Simulation summary

Within r²SCAN, ScGaGeSiO₇ [P1] is found to have a theoretical maximum bandgap in the neighbourhood of the Fermi energy of 4.647 eV and a theoretical gap between the highest occupied and lowest unoccupied levels of 4.647 eV. Al_Pb (next to 4 Se and 2 Te) in ordered PbTe₀.₂₅Se₀.₇₅ [Pm3̄m] (substituted fraction x = 1/16) was studied in HSE06, where its theoretical maximum bandgap in the neighbourhood of the Fermi energy equals 0.646 eV and its theoretical gap between the highest occupied and lowest unoccupied levels equals 0.000 eV. A sheet of antimony selenide (Sb₂Se₃) [Pnma] (3 monolayers) was studied in CHGNet 0.3.0+D3(BJ) (machine-learned potential), where its energy of cleavage equals 0.60 J/m2. an InGaAl₂Sb₄(010) slab [Cm] (6.6 Å thin film) was studied in LAK, where its electron affinity equals 4.63 eV.